Nb5C4N (space group R-3m, No. 166), under an applied pressure of 10 GPa / DFT (r2SCAN) / volume change: -2.988 %